DFT results

According to r2SCAN+rVV10, orthorhombic Ca3CdO4 (space group #65) has a lattice thermal conductivity in its best direction at 300 K by the Boltzmann equation in r2SCAN of 12.58 W/(m K). At the r²SCAN level, monoclinic ZnBe2Se3 (space group #9) shows a lattice thermal conductivity in its best direction at 300 K by the Boltzmann equation in r2SCAN of 20.37 W/(m K).